PBEsol run on ZrCuSn (space group P-6m2) finished: minimum optical phonon frequency ω_min at the Γ point (imaginary modes negative) = 81.07 cm^-1
r2SCAN run on Nb2Cu3Al (space group #194), (10-10) face, 4.3 Å film finished: vacuum work function = 3.9 eV
PBEsol+SOC run on YZrAs, film with its surfaces parallel to the (100) planes, about 8 Å thick (on the ordered crystal's own axes) finished: average DOS within approximately ±0.2 eV of the Fermi level = 1.213 states/eV per atom
HSE06 run on Y6ZnSe5 (space group #12), (010) face, 6.1 Å film finished: vacuum work function = 2.8 eV
HSE06 run on Pt2Cu, (0001) film, about 13 Å thick, with Pd for the outermost Pt finished: vacuum work function = 5.2 eV
r2SCAN+D3(BJ) run on Rb4AuICl2 (space group #10) finished: theoretical maximum gap around the Fermi energy = 3.531 eV, theoretical HOMO-LUMO gap = 3.531 eV
r2SCAN+D3(BJ) run on delafossite silver indium oxide (space group #166), substitutional rhenium on the indium site (Re_In), 1 in 7 (remark: doubtful: the moment doesn't fit the electron count, so bands are partly filled on this k-mesh) finished: net μ_spin per cell = 3.044 Bohr magnetons, maximum site-projected spin moment = 1.745 Bohr magnetons
BEEF-vdW run on W4Mo4CoNi (space group #1) finished: average DOS within approximately ±0.4 eV of the Fermi level = 0.987 states/eV per atom, DOS spin polarization near EF = -3.00 %, maximum site-projected spin moment = 1.398 Bohr magnetons
PBEsol run on HfMoO4 (space group #65), (100) face, 13.4 Å film finished: vacuum work function = 4.9 eV
HSE06 run on MgHgZn2Te4 (space group #160), substitutional aluminum on the zinc site (Al_Zn) (site 2 of 2), 1 in 8 finished: theoretical HOMO-LUMO gap = 0.000 eV
PBEsol run on Mg2GaGe (space group #11) finished: volume = 20 Å^3/atom
PBEsol run on RbAg3Se2 (space group #12) finished: ΔEf = -0.4 eV/atom